Formula, Space group, System, Functional, Remark, Result
solid Ga2(C11H24Te2)Cl6 (C11H24Te2 has SMILES CC(C)(C)[Te]CCC[Te]C(C)(C)C), -, "molecular crystal, space group P-1, 2 formula units per primitive cell", r2SCAN+rVV10//rev-vdW-DF2, the same calculation in rev-vdW-DF2 missed its lab check on differences between like compounds; melting and decomposition are ignored, decimal logarithm of the saturated vapour pressure in Pa at 25 °C -15.2; decimal logarithm of the saturated vapour pressure in Pa at 275 °C 0.1; decimal logarithm of the saturated vapour pressure in Pa at 325 °C 1.7; decimal logarithm of the saturated vapour pressure in Pa at 375 °C 2.9; temperature for a sublimation pressure of 1 Torr 616 K
MgO, Fm-3m, "S on O's site, in its lowest form at each charge", DFT (r2SCAN), the supercell may bias an open shell's anisotropy; not checked against measurements, "min eig(Pij), elastic dipole tensor, q = +1, EF − E_VBM = 0 (positive for expansion) 12.1 eV; intermediate principal value of the elastic dipole tensor (positive = expansive) for charge state +1, Fermi level at the VBM 19.9 eV; largest eigenvalue of the defect force-dipole tensor at charge +1, with the Fermi level at the valence band edge (positive when the defect expands the lattice) 19.9 eV"
Y₆Pt₁₃Al₄, "Im3̄m, cubic", r2SCAN structure, HSE06 + Boltzmann transport with a constant relaxation time, the same calculation in r2SCAN missed its lab check on Hall coefficients for a constant mean free path, "normal Hall coefficient at 295 K (low field, negative for n-type conduction) -2.57 ×10⁻¹⁰ m³/C"
bixbyite indium(III) oxide, -, "hydrogen-oxygen pair (Hᵢ–Oᵢ), charge -1, atom: In with 6 O at 2.03 to 2.22 Å, 4.2 Å from the defect", DFT (r2SCAN), -, net Bader charge on In in the ground state 1.93 e; change in In Bader charge relative to the perfect crystal -0.01 e
hydrogenated amorphous silicon carbon nitride (SiCN:H) with 39 at.% H (model composition Si₃₆N₂₂C₂₈H₅₄), -, "one H2O molecule, at one cell's lowest site, centred 2.09 Å from the nearest atom of the undisturbed glass, closest contact H to N 1.90 Å, at rest", r2SCAN+rVV10, "the glass is a bond-switching model; for the intact gas, which may also react with the glass", maximum guest harmonic frequency in the frozen-host approximation 3780 cm⁻¹; 2nd highest harmonic normal-mode frequency of the gas species with the glass network fixed 3360 cm⁻¹; rigid-host harmonic frequency ω of guest mode 3 (in descending order of frequency) 1630 cm⁻¹; rigid-host harmonic frequency ω of guest mode 4 (in descending order of frequency) 750 cm⁻¹; rigid-host harmonic frequency ω of guest mode 5 (in descending order of frequency) 500 cm⁻¹; rigid-host harmonic frequency ω of guest mode 6 (in descending order of frequency) 420 cm⁻¹
polar orthorhombic (Pca21) HfO₂ with Yb on 6.25% of the cation sites and compensating vacancies on 1.56% of the O sites, -, "stress-free, one quasi-random Hf30Yb2O63 cell, uniform polarization reversal with oxygen crossing the cation planes, through Pbcm", DFT (r2SCAN), the same calculation in r2SCAN+rVV10 missed its lab check; real films switch at far lower fields, "ideal coercive field from the steepest point of the switching energy profile, forward 19.6 MV/cm; intrinsic coercive field from the maximum slope of the switching path, backward 19.2 MV/cm"
reaction (Cp)* → CHCHCHCHCH* on Si-terminated C49-TiSi2(021) (axes a < c < b), -, -, harmonic transition-state theory on optB88-vdW//rev-vdW-DF2, the same calculation in rev-vdW-DF2 missed its lab check on barriers, base-10 logarithm of the forward reaction rate constant in s⁻¹ at 200 °C 3.1; base-10 logarithm of the forward reaction rate constant in s⁻¹ at 300 °C 4.7; base-10 logarithm of the forward reaction rate constant in s⁻¹ at 400 °C 5.9; base-10 logarithm of the reverse reaction rate constant in s⁻¹ at 300 °C 4.4
hydroxylated α-Al₂O₃(0001) surface with 15.3 bridging OH groups per nm², -, "surface O atom (bonded to H and 2 Al, and to Zn of the adsorbate; donating 2 H bonds to O; level with the adsorbate-free surface's top heavy atom) beside intact adsorbed ZnMe2, coverage 0.73 per nm²", r2SCAN on r2SCAN+rVV10 geometries, -, O Bader charge (ground state) -1.50 e; Bader charge of O with the core hole (hole charge included) -0.93 e
gaseous InMe2(SiCl3), -, name: dimethyl(trichlorosilyl)indium, ωB97M-V//ωB97X-D3(BJ), not checked against measurements, vertical ionisation energy (VIE) 9.11 eV; adiabatic ionisation potential (AIP) 8.24 eV; vertical EA 0.58 eV; EA_ad 1.29 eV; vertical detachment energy (VDE) of the anion 2.12 eV
gaseous thd, -, "name: the neutral radical of the 2,2,6,6-tetramethyl-3,5-heptanedionato ligand", ωB97M-V//ωB97X-D3(BJ), -, C(2p) character of the attached electron's orbital at the anion's equilibrium geometry 59 %; O(2p) character of the attached electron's orbital at the anion's equilibrium geometry 39 %; excess-electron orbital RMS radius (optimised anion) 1.8 angstrom
H solutes at the symmetric Σ3 (111)[11̄0] tilt boundary in bcc Mo, -, "interstitial, 5.82 solute atoms per nm²", r2SCAN + Landauer transport, this method missed its lab check on pure metals' clean boundaries, added area-specific resistance vs. the undoped boundary 0.12 fΩ m²; specific resistance 0.904 fΩ m²; R̄ 52.2 %; specific Landauer conductance (per unit area) 0.5781 ×10¹⁵ S/m²
a-HfO₂ (6.7 OH/nm²), -, "reaction [C2H5S]* + HfCp(NMe2)3 → NMe2* + [C2H5S]Hf(C5H5)(NMe2)2 (HfCp(NMe2)3 = (cyclopentadienyl)tris(dimethylamido)hafnium) at a full inhibitor layer of ethanethiol (bound by EtSH + OH* → C2H5S* + H2O; 3.3 per nm²), 1.19 nm² cell, gas at 10 Pa", transition-state theory on rev-vdW-DF2//r2SCAN+rVV10, not checked against measurements; an unconfirmed saddle; one patch of a glass that a learned potential made; the separated products may be too high; with estimated vibrations, "log10 of the net rate per site in s⁻¹ at 150 °C, for this reaction in the absence of competing ones -12.6; log10 of the net rate per site in s⁻¹ at 250 °C, for this reaction in the absence of competing ones -11.0; log10 of the net rate per site in s⁻¹ at 350 °C, for this reaction in the absence of competing ones -10.0"
α-quartz silicon dioxide, "P3₂21, trigonal", "germanium-nitrogen pair (Ge_Si–N_O), charge -1", DFT (r2SCAN), -, Bader charge of one O atom 3.3 Å from the defect center -1.64 e; Bader charge of one O atom 3.4 Å from the defect center -1.64 e; Bader charge of one Si atom 3.5 Å from the defect center 3.25 e; Bader charge of one Si atom 3.6 Å from the defect center 3.25 e; Bader charge of one O atom 3.7 Å from the defect center -1.63 e; Bader charge of one Si atom 3.7 Å from the defect center 3.26 e
"NH₂/NH-terminated amorphous Si₃N₄ (4.3 NH₂/nm², 4.3 NH/nm²)", -, "reaction [C6H4N3]* + MoO2Cl2 → Cl* + [C6H4N3]MoO2Cl at a full inhibitor layer of benzotriazole (bound by benzotriazole + NH2* → C6H4N3* + NH3; 3.4 per nm²), 1.16 nm² cell, gas at 10 Pa", transition-state theory on ωB97M-V//r2SCAN+rVV10, not checked against measurements; an unconfirmed saddle; its edge-sharing tetrahedra may be unusually reactive; one patch of a glass that a learned potential made; the slab has a lower form; with estimated vibrations, "kB T² d ln k/dT for the reaction from the adsorbed state at 400 °C 1.46 eV; log k (base 10, k in s⁻¹) for the surface reaction from the adsorbed state at 400 °C 2.3; decadic logarithm of the reverse reaction rate constant, k in s⁻¹, at 400 °C 10.1; base-10 logarithm of the reactive sticking coefficient, 400 °C -8.8"
Mo3Al, Pm-3n, Mg on Al's site, RPBE, not checked against measurements, "relative formation energy of Mg (most stable site = 0) under extreme Mo-rich conditions, at which a native defect forms at no energy cost 0.00 eV; relative formation energy of Mg (most stable site = 0) under extreme Al-rich conditions, at which a native defect forms at no energy cost 0.78 eV; formation energy relative to the most stable Mg site, at the midpoint of the chemical potential range 0.00 eV"
4H-silicon carbide, -, "oxygen-phosphorus pair (O_C–P_Si), 4H polytype, charge +2, spin 1/2, on the hexagonal site of C and the quasi-cubic site of Si, about Cs symmetry, nucleus: C with 4 Si at 1.88 to 1.89 Å, 4.58 Å from the atom with the most spin", r2SCAN on HSE06 geometries, -, net unpaired spin inside the atomic Voronoi polyhedron 0.021 electrons
zinc-blende boron nitride, -, "ruthenium on the boron site, charge +1, no free-carrier scattering, 1e20 defects/cm³", r2SCAN + T-matrix and Boltzmann transport, this method missed its lab check on dopants that give free carriers; the defect's scattering is probably a little low, phonon thermal conductivity at 200 K 424 W/(m·K); phonon thermal conductivity at 400 K 312 W/(m·K); phonon thermal conductivity at 600 K 266 W/(m·K)
reaction Mo(C6H6)2* → Mo(cyclo[CCHCHCHCHCH])(C6H6)* + H* on Si-terminated hexagonal MoSi2(10-11), -, -, rev-vdW-DF2, -, "dTS(C-H), breaking bond 1.47 angstrom; imaginary frequency of the transition state (magnitude, rigid slab) 854 cm⁻¹; net adsorbate charge at the transition state from Bader analysis -0.10 e; ZPE correction to Ea,fwd -0.18 eV"
"InGaZnO₄ (amorphous, low density, 5.53 g/cm³)", -, "Zn atom (bonded to 4 O; 2.36 Å from the defect) at interstitial H (charge +1; as a hydroxyl; nearest metals Zn at 2.4 Å, Zn at 2.4 Å, Zn at 2.4 Å, Ga at 2.4 Å and In at 2.7 Å)", DFT (r2SCAN), such values missed their lab check; a learned potential made the glass, zinc-67 quadrupolar coupling C_Q 22.7 MHz; asymmetry ηQ of the quadrupole coupling tensor 0.27
GaN in the zinc blende structure with beryllium occupying 2.08% of the cation sites and oxygen 2.08% of the anion sites, -, "stress-free, one quasi-random Ga47BeN47O cell", HSE06 on r2SCAN+rVV10 geometries, not checked against measurements, "ΔE_VBM with respect to the wurtzite phase (aligned at anion sites) 0.01 eV; conduction-band offset relative to the wurtzite phase, aligned at the anions -0.19 eV"
Ga₂O₃ with an amorphous structure, -, "O atom (bonded to 3 Ga; 2.59 Å from the defect) at interstitial H (charge -1; as H on metal; nearest metals Ga at 1.5 Å, Ga at 1.9 Å, Ga at 2.9 Å, Ga at 3.2 Å and Ga at 3.3 Å)", HSE06 on r2SCAN geometries, such values missed their lab check; a learned potential made the glass; usually not the lowest form at this charge, ¹⁷O quadrupole coupling C_Q (eQV_zz/h) 5.54 MHz
amorphous oxide of In and Ga in the atomic ratio 1:5, -, "Ga atom (neighbours O at 1.83, 1.84, 1.87 and 1.91 Å; nearest metal Ga at 3.07 Å; 4.69 Å from the defect) at an O vacancy (charge +1; the missing O was bonded to 3 Ga; nearest metals Ga at 1.7 Å, Ga at 1.9 Å, Ga at 2.3 Å, In at 3.5 Å and Ga at 3.7 Å)", HSE06 on r2SCAN geometries, a learned potential made the glass; this form is never the stable one in HSE06, spin-up minus spin-down s-electron count in the atomic PAW sphere 0.002 electrons; α minus β p-electron population in the atom's PAW sphere 0.002 electrons; d contribution to the atomic spin moment inside the PAW sphere 0.001 electrons
rutile TiO₂ with 1 Ti replaced by Zr in a supercell of 8 formula units, -, "(110) film at -2% biaxial strain, space group Imm2, the ideal rutile cell's axes a ≤ b", PBEsol on r2SCAN+rVV10 geometries, not checked against measurements; for one orientation of the dopants, a-axis Born effective charge averaged over the O atoms -3.03 e; average Z*bb(O) -3.03 e; mean cc component of the Born effective charge tensor of O -3.68 e
polar orthorhombic (Pca21) Hf0.5Zr0.5O2 with La on 6.25% of the cation sites and compensating vacancies on 1.56% of the O sites, -, "(001) film at +2% biaxial strain, one quasi-random Hf15Zr15La2O63 cell", r2SCAN+rVV10, -, "Q_Bader(La), mean 2.15 e; Q_Bader(Hf), mean 2.73 e; Q_Bader(Zr), mean 2.68 e; Q_Bader(O), mean -1.36 e"
the gas-phase dissociative ionization e⁻ + SiFCl2Br → SiFCl2 + Br⁺ + 2 e⁻, -, -, r2SCAN-D4//ωB97X-D3(BJ), not checked against measurements, thermodynamic threshold energy at 0 K 15.76 eV
"layered hexagonal ZnO alloyed with Sr (25% of the cation sublattice), flat layers imposed", -, "stress-free, one quasi-random Zn36Sr12O48 cell", DFT-LDA, not checked against measurements, a-axis lattice constant 3.531 angstrom; c 4.703 angstrom
intermediate of the gas-phase ligand exchange Al(CH3CH(CH3)O)(CH3)2 + AlCl3 → Al(CH3)2Cl + Al(CH3CH(CH3)O)Cl2, -, "singlet, with both the old and the new bonds", ωB97X-D3(BJ), -, distance between the Al and O atoms that become bonded in the reaction 1.80 angstrom; Al-O Mayer bond order (bond formed by the reaction) 0.76
gaseous HCOOMe⁺, -, "doublet, cation of: methyl formate", ωB97X-D3(BJ), -, minimum C-H bond length 1.085 angstrom; length of the longest C–H bond 1.104 angstrom; minimum C-O bond length 1.253 angstrom; length of the longest C–O bond 1.495 angstrom
wurtzite AlN containing 33.3 at.% lanthanum relative to total cations, -, "(0001) film at +2% biaxial strain, one quasi-random Al32La16N48 cell", DFT (PBEsol), the same calculation in r2SCAN+rVV10 missed its lab check, "ε∞,⊥ 6.66; electronic contribution-only relative permittivity ε∞,33, 3 ∥ c 6.59"
H-occupied O vacancy in amorphous Ga-Zn oxide with Ga:Zn = 2:1, -, "charge 0, with H bonded to Ga at 1.63 Å, Zn at 1.87 Å, and 2.77 Å from the nearest O", DFT (r2SCAN), a learned potential made the glass, Bader charge of H -0.45 e
reaction Al(acac)(CH3)* → Al(CH3)* + acac* on Ru(0001), -, acac: acetylacetonate, r2SCAN+rVV10//rev-vdW-DF2, this method puts whole depositions too far uphill, reaction energy for separately adsorbed reactants and products 0.94 eV
gas-phase reaction Mo(OtBu)6 + NH3 → Mo(NH2)(OtBu)5 + tBuOH, -, -, PBE0-D3(BJ), -, "absolute wavenumber of the transition state's imaginary normal mode 94 cm⁻¹; dTS(N-H), breaking bond 1.080 angstrom; dTS(Mo-O), breaking bond 2.468 angstrom; O-H distance of the forming bond at the TS 1.427 angstrom; Mo-N distance of the forming bond at the TS 2.218 angstrom"